{"formula": "OH⁻-induced splitting of Zr(OH)₂F-OZr(OH)₃ (ZrO₂ model cluster) at its Zr–O bond under aqueous conditions", "case": "3 further explicit waters, etchant at 1 mol/L, hydrolysis", "xc": "ωB97M-V/SMD//B3LYP-D4", "remark": "this method missed its lab check; includes the metal's uptake of water; the metal may hold too few waters; forms with a further bridge, which can be much lower, were left out", "electronic energy of the pre-reaction complex with respect to the separated reactants [kJ/mol]": -209.0, "ΔE‡ for Zr–O cleavage relative to separated reactants [kJ/mol]": -165.0}
{"formula": "the aqueous cleavage of the Ti-O bond of Ti(OSiH3)2(OH)-OSiH3 (a cluster model of a silicate of Ti) by H3PO4", "case": "3 further explicit waters, etchant at 1 mol/L, a path on which the metal first binds the new group", "xc": "ωB97M-V/SMD//B3LYP-D4", "remark": "this method missed its lab check; includes the metal's uptake of water; the metal may hold too few waters; forms with a further bridge, which can be much lower, were left out", "electronic energy of the pre-reaction complex with respect to the separated reactants [kJ/mol]": -96.2, "E_el(TS1, Ti-O formation) − E_el(separated reactants) [kJ/mol]": -46.6, "electronic energy of INT1 (scissile bond intact, new group other than water bound to the metal) relative to the isolated reactants [kJ/mol]": -116.7, "electronic energy change from the isolated reactants to transition state 2 (hydrogen transfer) [kJ/mol]": -83.1, "relative electronic energy of intermediate 2 with the bond uncleaved and a new ligand other than water at the metal center (separated reactants = 0) [kJ/mol]": -92.7, "electronic energy change from the isolated reactants to the product complex [kJ/mol]": -90.8}
{"formula": "the aqueous oxidation of the Si-Si bond of Si(SiH3)F2-SiH3 (a cluster model of silicon) by HO2⁻", "case": "4 further explicit waters, etchant at 1 mol/L, multistep oxidation", "xc": "ωB97M-V/SMD//B3LYP-D4", "remark": "this method missed its lab check", "electronic energy of the pre-reaction complex with respect to the separated reactants [kJ/mol]": -39.3, "relative electronic energy of the adduct intermediate (separated reactants set to zero) [kJ/mol]": -109.9, "TS2 electronic energy relative to separated reactants (Si-O forms, Si-Si breaks, O-O breaks, H transfer) [kJ/mol]": -71.1, "electronic energy change from the isolated reactants to the product complex [kJ/mol]": -667.0}
{"formula": "aqueous-phase oxidation of Si(GeH₃)(SiH₃)(OH)-GeH₃ (a cluster representing SiGe) at the Si-Ge bond by the HO₂⁻ ion", "case": "3 further explicit waters, etchant at 1 mol/L, multistep oxidation", "xc": "ωB97M-V/SMD//B3LYP-D4", "remark": "this method missed its lab check", "electronic energy of the pre-reaction complex with respect to the separated reactants [kJ/mol]": -72.9, "E_el(TS1, Si-O formation) − E_el(separated reactants) [kJ/mol]": -46.8, "relative electronic energy of the adduct intermediate (separated reactants set to zero) [kJ/mol]": -69.6, "relative electronic energy of TS2 (Ge-O forming, Si-Ge breaking, O-O breaking, H transfer) vs. separated reactants [kJ/mol]": -45.4, "electronic energy change from the isolated reactants to the product complex [kJ/mol]": -512.8}
{"formula": "Si–Si bond rupture in aqueous medium with F⁻ as the etching species (silicon represented by the cluster Si(SiH₃)(OH)₂–SiH₃)", "case": "2 further explicit waters, etchant at 1 mol/L, associative path", "xc": "ωB97M-V/SMD//B3LYP-D4", "remark": "this method missed its lab check", "electronic energy of the pre-reaction complex with respect to the separated reactants [kJ/mol]": -58.1, "E_el(TS1, Si-F formation) − E_el(separated reactants) [kJ/mol]": -33.8, "electronic energy of adduct IM1 with respect to the separated reactants [kJ/mol]": -55.3, "relative electronic energy of TS2 (Si–Si scission, separated reactants = 0) [kJ/mol]": -38.8, "electronic energy ΔE of intermediate 2 (after bond scission, with a new group bound to the centre) referenced to the free reactants [kJ/mol]": -44.9, "relative electronic energy of TS3 (H transfer, separated reactants set to zero) [kJ/mol]": -38.0}
{"formula": "the aqueous cleavage of the Si-Ge bond of Si(OH)3-GeH3 (a cluster model of SiGe) by HF2⁻ with NH4⁺", "case": "3 further explicit waters, etchant at 1 mol/L, its parts already together, associative path", "xc": "ωB97M-V/SMD//B3LYP-D4", "remark": "this method missed its lab check", "electronic energy of the pre-reaction complex with respect to the separated reactants [kJ/mol]": -53.6, "E_el(TS1, Si-F formation) − E_el(separated reactants) [kJ/mol]": -25.6, "electronic energy of adduct IM1 with respect to the separated reactants [kJ/mol]": -37.4, "relative electronic energy of TS2 (Si-Ge scission, separated reactants as zero) [kJ/mol]": -19.7, "electronic energy ΔE of intermediate 2 (after bond scission, with a new group bound to the centre) referenced to the free reactants [kJ/mol]": -29.6, "electronic energy of TS3 (2 H transfers) relative to the separated reactants [kJ/mol]": -13.1}
{"formula": "OH⁻-induced splitting of Hf(OH)F₂-OHf(OH)₃ (HfO₂ model cluster) at its Hf–O bond under aqueous conditions", "case": "3 further explicit waters, etchant at 1 mol/L, hydrolysis", "xc": "ωB97M-V/SMD//B3LYP-D4", "remark": "this method missed its lab check; includes the metal's uptake of water; the metal may hold too few waters; forms with a further bridge, which can be much lower, were left out", "electronic energy of the pre-reaction complex with respect to the separated reactants [kJ/mol]": -255.5, "ΔE‡ for Hf–O cleavage relative to separated reactants [kJ/mol]": -196.3, "electronic energy change from the isolated reactants to the product complex [kJ/mol]": -201.3}
{"formula": "HF₂⁻ attack on cluster-modeled low-k organosilicate (Si(CH₃)₂(OH)-OSi(OH)₃) in water with Si-O bond rupture", "case": "3 further explicit waters, etchant at 1 mol/L, associative path", "xc": "ωB97M-V/SMD//B3LYP-D4", "remark": "this method missed its lab check", "electronic energy of the pre-reaction complex with respect to the separated reactants [kJ/mol]": -73.0, "E_el(TS1, Si-F formation) − E_el(separated reactants) [kJ/mol]": -12.3, "relative electronic energy of the adduct intermediate (separated reactants set to zero) [kJ/mol]": -22.0, "electronic energy change from the isolated reactants to the product complex [kJ/mol]": -69.0}
{"formula": "Si–Sb bond rupture of Si(OH)₃–SbH₂, a Si:Sb cluster model, by water-solvated HF₂⁻", "case": "3 further explicit waters, etchant at 1 mol/L, associative path", "xc": "ωB97M-V/SMD//B3LYP-D4", "remark": "this method missed its lab check", "electronic energy of the pre-reaction complex with respect to the separated reactants [kJ/mol]": -50.1, "E_el(TS1, Si-F formation) − E_el(separated reactants) [kJ/mol]": -20.8, "electronic energy of adduct IM1 with respect to the separated reactants [kJ/mol]": -40.9, "relative electronic energy of TS2 (Si-Sb scission, separated reactants as zero) [kJ/mol]": -43.8, "electronic energy ΔE of intermediate 2 (after bond scission, with a new group bound to the centre) referenced to the free reactants [kJ/mol]": -74.2, "relative electronic energy of TS3 (H transfer, separated reactants set to zero) [kJ/mol]": -54.8}
{"formula": "the aqueous cleavage of the Si-O bond of Si(CH=CH2)(CH3)2-OSiH3 (a cluster model of a silylated oxide or low-k film) by acid hydrolysis with H3O⁺", "case": "3 further explicit waters, etchant at 1 mol/L, direct path with no adduct", "xc": "ωB97M-V/SMD//B3LYP-D4", "remark": "this method missed its lab check; probably too high, as the hydronium must stay beside the bond", "electronic energy of the pre-reaction complex with respect to the separated reactants [kJ/mol]": -33.8, "electronic energy of the transition state relative to the separated reactants (Si-O forms, Si-O breaks and H transfer) [kJ/mol]": 40.5, "electronic energy change from the isolated reactants to the product complex [kJ/mol]": -17.7}
{"formula": "aqueous oxidation of the Si-H bond of SiH₂(GeH₃)-H (a SiGe cluster model) by H₂O₂ with HCl", "case": "3 further explicit waters, etchant at 1 mol/L, its parts already together, one-step oxidation", "xc": "ωB97M-V/SMD//B3LYP-D4", "remark": "this method missed its lab check", "electronic energy of the pre-reaction complex with respect to the separated reactants [kJ/mol]": -18.8, "electronic energy change from the isolated reactants to the product complex [kJ/mol]": -460.9}
{"formula": "the aqueous cleavage of the Si-F bond of Si(OH)3-F by water", "case": "1 further explicit water, in pure water, associative path", "xc": "ωB97M-V/SMD//B3LYP-D4", "remark": "this method missed its lab check", "electronic energy of the pre-reaction complex with respect to the separated reactants [kJ/mol]": -38.4, "E_el(TS1, Si-O formation) − E_el(separated reactants) [kJ/mol]": -14.4, "relative electronic energy of the adduct intermediate (separated reactants set to zero) [kJ/mol]": -18.8, "TS2 electronic energy referenced to the free reactants (Si-F bond-breaking step involving 2 H transfers) [kJ/mol]": 40.1, "electronic energy change from the isolated reactants to the product complex [kJ/mol]": -6.1}
{"formula": "H₃PO₄-mediated hydrolytic Ge–Ge scission of Ge(OH)₃-GeH₃, a cluster model for germanium, in water", "case": "3 further explicit waters, etchant at 1 mol/L, associative path", "xc": "ωB97M-V/SMD//B3LYP-D4", "remark": "this method missed its lab check", "electronic energy of the pre-reaction complex with respect to the separated reactants [kJ/mol]": -49.9, "E_elec rel. to isolated reactants (TS1, Ge-O formation/H transfer) [kJ/mol]": -25.1, "electronic energy of adduct IM1 with respect to the separated reactants [kJ/mol]": -27.9, "TS2 electronic energy relative to separated reactants (Ge-O bond forming, H transfer) [kJ/mol]": 38.0, "ΔE_el(separated reactants → adduct IM2) [kJ/mol]": 25.0, "third-step (Ge–O bond scission) transition-state electronic energy relative to the reactants at infinite separation [kJ/mol]": 43.8}
{"formula": "oxidation of the Si-Si bond in the silicon cluster model Si(OH)₃-Si(SiH₃)₃ by H₂O₂ in aqueous solution", "case": "3 further explicit waters, etchant at 1 mol/L, multistep oxidation", "xc": "ωB97M-V/SMD//B3LYP-D4", "remark": "this method missed its lab check", "electronic energy of the pre-reaction complex with respect to the separated reactants [kJ/mol]": -48.1, "E_elec rel. to isolated reactants (TS1, Si-O formation/H transfer) [kJ/mol]": 6.3, "relative electronic energy of the adduct intermediate (separated reactants set to zero) [kJ/mol]": 6.3, "electronic energy of the second transition state relative to the separated reactants (Si-O forms, Si-Si breaks, O-O breaks and 2 H transfers) [kJ/mol]": 28.4, "electronic energy change from the isolated reactants to the product complex [kJ/mol]": -566.6}
{"formula": "splitting of the germanium model compound GeH(GeH₃)₂-GeH₃ at the Ge-Ge bond by the NH₂O⁻ anion in water", "case": "3 further explicit waters, etchant at 1 mol/L, direct path with no adduct", "xc": "ωB97M-V/SMD//B3LYP-D4", "remark": "this method missed its lab check", "electronic energy of the pre-reaction complex with respect to the separated reactants [kJ/mol]": -29.6, "electronic energy of the post-cleavage intermediate (new group on the central atom) minus the sum of the electronic energies of the isolated reactants [kJ/mol]": 25.9, "electronic energy change from the isolated reactants to transition state 2 (hydrogen transfer) [kJ/mol]": 83.0, "electronic energy change from the isolated reactants to the product complex [kJ/mol]": -6.0}
{"formula": "hydrolytic cleavage of the indium–nitrogen bond of the InN model compound InCl₂(H₂O)-NHIn(OH)₂(H₂O) by H₃O⁺ in aqueous acid", "case": "3 further explicit waters, etchant at 1 mol/L, hydrolysis", "xc": "ωB97M-V/SMD//B3LYP-D4", "remark": "this method missed its lab check; includes the metal's uptake of water; the metal may hold too few waters; forms with a further bridge, which can be much lower, were left out", "electronic energy of the pre-reaction complex with respect to the separated reactants [kJ/mol]": -138.4, "electronic energy of the transition state relative to the separated reactants (In-N breaks and H transfer) [kJ/mol]": -70.2, "electronic energy change from the isolated reactants to the product complex [kJ/mol]": -152.4}
{"formula": "aqueous scission of the titanium–oxygen bond in Ti(OH)₂F-OTi(OH)₃ (a molecular model for TiO₂) by HF in the presence of H₃O⁺", "case": "3 further explicit waters, etchant at 1 mol/L, its parts already together, a path on which the metal first binds the new group", "xc": "ωB97M-V/SMD//B3LYP-D4", "remark": "this method missed its lab check; includes the metal's uptake of water; the metal may hold too few waters; forms with a further bridge, which can be much lower, were left out", "electronic energy of the pre-reaction complex with respect to the separated reactants [kJ/mol]": -139.8, "E_elec rel. to isolated reactants (TS1, Ti-F formation/H transfer) [kJ/mol]": -101.7, "INT electronic energy vs. separated reactants (non-water ligand added to metal, target bond unbroken) [kJ/mol]": -178.9, "relative electronic energy of TS2 (Ti-O scission, separated reactants as zero) [kJ/mol]": -136.5, "electronic energy change from the isolated reactants to the product complex [kJ/mol]": -139.8}
{"formula": "the aqueous cleavage of the Si-Ge bond of SiH2(GeH3)-GeH3 (a cluster model of SiGe) by HF", "case": "2 further explicit waters, etchant at 1 mol/L, associative path", "xc": "ωB97M-V/SMD//B3LYP-D4", "remark": "this method missed its lab check", "electronic energy of the pre-reaction complex with respect to the separated reactants [kJ/mol]": -20.2, "E_el(TS1) − E_el(separated reactants) for Si–F bond formation with 2 H transfers [kJ/mol]": 51.6, "relative electronic energy of the adduct intermediate (separated reactants set to zero) [kJ/mol]": 51.6, "electronic energy of TS2 (Si-Ge bond cleavage and H transfer) relative to the separated reactants [kJ/mol]": 56.3, "electronic energy change from the isolated reactants to the product complex [kJ/mol]": -82.4}
{"formula": "reaction of HF with InF₂(H₂O)–NHIn(OH)₂(H₂O) (model compound for InN) that cleaves the In–N linkage in aqueous solution", "case": "3 further explicit waters, etchant at 1 mol/L, a path on which the metal first binds the new group", "xc": "ωB97M-V/SMD//B3LYP-D4", "remark": "this method missed its lab check; includes the metal's uptake of water; the metal may hold too few waters; forms with a further bridge, which can be much lower, were left out", "electronic energy of the pre-reaction complex with respect to the separated reactants [kJ/mol]": -154.1, "E_el(TS1, In-F formation) − E_el(separated reactants) [kJ/mol]": -127.8, "INT electronic energy vs. separated reactants (non-water ligand added to metal, target bond unbroken) [kJ/mol]": -159.4, "TS2 electronic energy referenced to the free reactants (In-N bond-breaking step involving 2 H transfers) [kJ/mol]": -82.9, "electronic energy change from the isolated reactants to the product complex [kJ/mol]": -159.2}
{"formula": "Si–N bond scission by aqueous HF/HCl in the SiN_x model cluster Si(NH₂)F₂-NHSiH₃", "case": "3 further explicit waters, etchant at 1 mol/L, its parts already together, associative path", "xc": "ωB97M-V/SMD//B3LYP-D4", "remark": "this method missed its lab check", "electronic energy of the pre-reaction complex with respect to the separated reactants [kJ/mol]": -53.0, "E_el(TS1, Si-F formation) − E_el(separated reactants) [kJ/mol]": -52.7, "electronic energy of adduct IM1 with respect to the separated reactants [kJ/mol]": -130.6, "ΔE_elec of transition state TS2 (2-fold H transfer) vs. separated reactants [kJ/mol]": -108.3, "ΔE_el(separated reactants → adduct IM2) [kJ/mol]": -127.4, "third-transition-state electronic energy ΔE measured from the isolated reactants (Si–O bond making) [kJ/mol]": -136.0}
{"formula": "water-phase oxidation of Ge-H in the SiGe model cluster Ge(SiH₃)₃-H by H₂O₂ with the F⁻ anion", "case": "3 further explicit waters, etchant at 1 mol/L, its parts already together, one-step oxidation", "xc": "ωB97M-V/SMD//B3LYP-D4", "remark": "this method missed its lab check", "electronic energy of the pre-reaction complex with respect to the separated reactants [kJ/mol]": -22.6, "electronic energy change from the isolated reactants to the product complex [kJ/mol]": -378.7}
{"formula": "hydrolytic Ge–O scission in aqueous acid (H₃O⁺) of the Ge(OH)₃-OSiH₃ cluster representing the oxide of SiGe", "case": "1 further explicit water, etchant at 1 mol/L, associative path", "xc": "ωB97M-V/SMD//B3LYP-D4", "remark": "this method missed its lab check; with so few waters the separated reactants lie too high, so the etchant seems too reactive", "electronic energy of the pre-reaction complex with respect to the separated reactants [kJ/mol]": -40.0, "E_elec rel. to isolated reactants (TS1, Ge-O formation/H transfer) [kJ/mol]": -12.1, "electronic energy of adduct IM1 with respect to the separated reactants [kJ/mol]": -14.0, "electronic energy change from the isolated reactants to transition state 2 (hydrogen transfer) [kJ/mol]": -14.3, "ΔE_el(separated reactants → adduct IM2) [kJ/mol]": -21.0, "E_elec of the Ge–O cleavage/H-transfer transition state TS3 relative to the sum of the isolated reactant energies [kJ/mol]": 0.0}
{"formula": "scission of the Si-N bond of Si(NHSiH₃)F₂-NHSiH₃ (a Si3N4 model cluster) by H₂F₃⁻ in aqueous solution", "case": "3 further explicit waters, etchant at 1 mol/L, associative path", "xc": "ωB97M-V/SMD//B3LYP-D4", "remark": "this method missed its lab check", "electronic energy of the pre-reaction complex with respect to the separated reactants [kJ/mol]": -30.2, "E_elec rel. to isolated reactants (TS1, Si-F formation/H transfer) [kJ/mol]": -26.2, "electronic energy of adduct IM1 with respect to the separated reactants [kJ/mol]": -67.7, "ΔE_elec of transition state TS2 (2-fold H transfer) vs. separated reactants [kJ/mol]": -61.2, "ΔE_el(separated reactants → adduct IM2) [kJ/mol]": -88.1, "apparent electronic barrier of the third transition state from the separated reactants, Si-F forms and H transfer [kJ/mol]": -71.9}
{"formula": "aqueous cleavage of the Si-P bond of SiH2(OH)-PH2 (a cluster model of phosphorus-doped silicon) by OH⁻ with N(CH3)4⁺", "case": "3 further explicit waters, etchant at 1 mol/L, its parts already together, associative path", "xc": "ωB97M-V/SMD//B3LYP-D4", "remark": "this method missed its lab check", "electronic energy of the pre-reaction complex with respect to the separated reactants [kJ/mol]": -77.7, "E_elec rel. to isolated reactants (TS1, Si-O formation/H transfer) [kJ/mol]": -31.9, "electronic energy of adduct IM1 with respect to the separated reactants [kJ/mol]": -71.3, "relative electronic energy of TS2 (Si-P scission, separated reactants as zero) [kJ/mol]": -64.0, "electronic energy ΔE of intermediate 2 (after bond scission, with a new group bound to the centre) referenced to the free reactants [kJ/mol]": -95.5, "relative electronic energy of TS3 (H transfer, separated reactants set to zero) [kJ/mol]": -76.0}